First-principles data

formula, system, method, remark, ¹⁷O quadrupole coupling C_Q (eQV_zz/h) [MHz]
glassy InGaZnO4, "O atom (bonded to 2 In and 1 Zn; 3.61 Å from the defect) at an O vacancy (charge +2; the missing O was bonded to 1 In, 1 Ga and 1 Zn; nearest metals In at 2.1 Å, Ga at 2.3 Å, Zn at 2.4 Å, In at 3.0 Å and In at 3.4 Å)", LAK on r2SCAN geometries, such values missed their lab check; a learned potential made the glass, 4.32